DFT results

According to MS-PBEl, Pb substituting for Al in BaMgPdAl (space group R3m) (1 in 8) has a density of states N(E) averaged over approximately E_F ± 0.4 eV of 0.682 states/eV per atom.

At the HSE06 hybrid DFT level, a sheet of Ge2STe (remark: doubtful) shows an electron affinity (EA) of 3.36 eV.

According to r2SCAN meta-GGA, gallium incorporated on the indium sublattice (site 2 of 2) in ScIn2CrO6 (space group R3) (1 in every 8 substituted) has an a-axis length of 5.302 Å, a cell length c of 14.12 Å, an average distance from the impurity site to the 6 nearest atoms of 2.072 Å and a lattice volume change on a per-atom basis of -1.375 %.

According to vdW-DF-cx, Au substituting for Pt in PtCuPS2 (space group Cmc21) (1 in 6) has a calculated HOMO-LUMO gap of 0.000 eV.